{"formula": "kesterite Ag2ZnGeS4", "sg": "I-4", "xc": "HSE06", "volume [Å³/atom]": 21.8}
{"formula": "Ag2AlBSe4", "sg": "I-4", "xc": "r²SCAN", "volume [Å³/atom]": 21.9}
{"formula": "SnCs₂Br₆", "sg": "Fm3̄m", "xc": "HSE06", "volume [Å³/atom]": 38.5}
{"formula": "Sn₂CaO₃", "sg": "Pnma", "xc": "HSE06", "volume [Å³/atom]": 19.0}